| compound | symmetry | system | theory | remark | result |
|---|---|---|---|---|---|
| Mo | Im3̄m | B occupying an interstitial site at a ⟨100⟩ dislocation of edge character, b = ⟨100⟩, ξ ∥ ⟨011⟩, (011) glide plane, defect repeated periodically every 8.9 Å along the line | GGA-PBEsol | the same calculation in r2SCAN missed its lab check in other metals | Eb to the dislocation, positive if attractive 3.39 eV |
| Cu | Fm-3m | S on Cu's site at the 1/2⟨110⟩ edge dislocation, Burgers vector 1/2⟨110⟩, line along ⟨112⟩, glide plane (111), one defect per 8.7 Å of line | RPBE on PBEsol geometries | the same calculation in r2SCAN missed its lab check | Eb to the dislocation, positive if attractive 0.21 eV |
| Si | Fd-3m | interstitial Ni at the 90° Shockley partial, Burgers vector 1/6⟨112⟩, line along ⟨110⟩, glide plane (111), core structure: glide set, with the double-period reconstruction, one defect per 15.4 Å of line | r²SCAN | this method missed its lab check | segregation energy to the dislocation for charge state 0, sign chosen so that positive means attraction 0.63 eV |
| Ge | Fd3̄m | tin replacing germanium at the Shockley partial of 30° character, Burgers vector 1/6⟨112⟩, line along ⟨110⟩, glide plane (111), core structure: glide set, with its core atoms paired along the line, one defect per 16.1 Å of line | r²SCAN | this method missed its lab check in Si | segregation energy to the dislocation with EF at VBM + 0.09 eV, sign chosen so that positive means attraction 0.24 eV; segregation energy to the dislocation with EF at VBM + 0.23 eV, sign chosen so that positive means attraction 0.24 eV |
| SiC | P6₃mc | substitutional Ti on the Si site at the Si-core 30° Shockley partial in the basal plane, 4H polytype, Burgers vector 1/3⟨1-100⟩, line along ⟨11-20⟩, glide plane (0001), core structure: glide set, with its core atoms paired along the line, one defect per 12.3 Å of line | r²SCAN | this method missed its lab check in Si | segregation energy to the dislocation with EF at VBM + 0.44 eV, sign chosen so that positive means attraction 0.63 eV; segregation energy to the dislocation with EF at VBM + 2.44 eV, sign chosen so that positive means attraction 0.75 eV |
| GaAs | F4̄3m | Ga_As at the Ga core of the 30° Shockley partial dislocation, Burgers vector 1/6⟨112⟩, line along ⟨110⟩, glide plane (111), core structure: glide set, with its core atoms paired along the line, one defect per 16.0 Å of line | HSE06 on r2SCAN geometries | the same calculation in r2SCAN missed its lab check in Si | segregation energy to the dislocation with EF at VBM + 0.42 eV, sign chosen so that positive means attraction 1.13 eV; segregation energy to the dislocation with EF at VBM + 1.27 eV, sign chosen so that positive means attraction 0.24 eV |
| Ir | Fm-3m | interstitial Cl at the 1/2⟨110⟩ 60° dislocation, Burgers vector 1/2⟨110⟩, line along ⟨110⟩, glide plane (111), one defect per 8.1 Å of line | r2SCAN on PBEsol geometries | this method missed its lab check in other metals | Eb to the dislocation, positive if attractive 5.94 eV |
| GaN | P6₃mc | Fe replacing Ga at an edge-type threading dislocation with an a-type Burgers vector, Burgers vector 1/3⟨11-20⟩, line along [0001], glide plane (1-100), core structure: 5/7 ring, one defect per 10.4 Å of line | r²SCAN | this method missed its lab check in Si | segregation energy to the dislocation with EF at VBM + 1.14 eV, sign chosen so that positive means attraction 1.05 eV; segregation energy to the dislocation with EF at VBM + 1.99 eV, sign chosen so that positive means attraction 1.03 eV |
| Al | Fm3̄m | Ta solute substituting for Al at the edge dislocation with Burgers vector 1/2⟨110⟩, b = 1/2⟨110⟩, line direction ⟨112⟩, slip plane (111), defect spacing of 9.8 Å along the line | GGA-PBEsol | the same calculation in r2SCAN missed its lab check; only the best place tried, as it's hardly bound or is repelled | Eb to the dislocation, positive if attractive -0.04 eV |
| Ru | P63/mmc | Co on Ru's site at the basal ⟨a⟩ edge dislocation, Burgers vector 1/3⟨11-20⟩, line along ⟨1-100⟩, glide plane (0001), one defect per 9.3 Å of line | r2SCAN on PBEsol geometries | this method missed its lab check in other metals | Eb to the dislocation, positive if attractive 0.77 eV |
| Ta | Im3̄m | boron interstitial at a screw dislocation with Burgers vector b = 1/2⟨111⟩, b = 1/2⟨111⟩, line direction ⟨111⟩, defect spacing of 8.5 Å along the line | r2SCAN on PBEsol geometries | this method missed its lab check | Eb to the dislocation, positive if attractive 0.68 eV |
| InP | F4̄3m | silicon on the indium sublattice at the In-core 30° Shockley partial dislocation, Burgers vector 1/6⟨112⟩, line along ⟨110⟩, glide plane (111), core structure: glide set, with its core atoms paired along the line, one defect per 16.7 Å of line | dielectric-dependent r2SCAN hybrid on r2SCAN geometries | the same calculation in r2SCAN missed its lab check in Si; includes the potential of a charged line, which depends on the cell | segregation energy to the dislocation for charge state +1, sign chosen so that positive means attraction 0.74 eV |
| W | Im3̄m | hydrogen interstitial at a screw dislocation with Burgers vector b = 1/2⟨111⟩, b = 1/2⟨111⟩, line direction ⟨111⟩, defect spacing of 8.2 Å along the line | GGA-PBEsol | the same calculation in r2SCAN missed its lab check | Eb to the dislocation, positive if attractive 0.52 eV |
| Rh | Fm3̄m | sulfur interstitial at an edge dislocation with Burgers vector b = 1/2⟨110⟩, b = 1/2⟨110⟩, line direction ⟨112⟩, slip plane (111), defect spacing of 9.3 Å along the line | GGA-PBEsol | the same calculation in r2SCAN missed its lab check in other metals | Eb to the dislocation, positive if attractive 2.30 eV |
| CdTe | F4̄3m | Sb substituting for Te at an undissociated screw dislocation, Burgers vector 1/2⟨110⟩, line along ⟨110⟩, core structure: shuffle set, in the middle of a six-membered ring, one defect per 18.5 Å of line | HSE06 on r2SCAN geometries | the same calculation in r2SCAN missed its lab check in Si; the core shifts or is rebuilt, so it depends on the defects' spacing | dislocation binding energy with the Fermi level at the middle of the band gap, positive if attractive, defect charge -1 in the bulk and +1 at the dislocation core 0.62 eV; segregation energy to the dislocation for charge state +1, sign chosen so that positive means attraction 1.81 eV; segregation energy to the dislocation for charge state -1, sign chosen so that positive means attraction 0.11 eV |
| AlN | P6₃mc | N monovacancy at a mixed-type threading dislocation (b = a + c), 1/3⟨11-23⟩(11̄00) slip system, dislocation line along [0001], lowest-energy core configuration found, 1 defect per 10.0 Å of dislocation length | dielectric-dependent r2SCAN hybrid on r2SCAN geometries | the same calculation in r2SCAN missed its lab check in Si; may not be converged with the cell's size | segregation energy to the dislocation for charge state +1, sign chosen so that positive means attraction 2.73 eV |